Simulation summary

1. Nb₃V₃C₂N₄ (P3m1, #156): PBEsol volume per atom 9.7 Å³/atom
2. W₂GaC (Cm, #8): PBEsol volume per atom 13.0 Å³/atom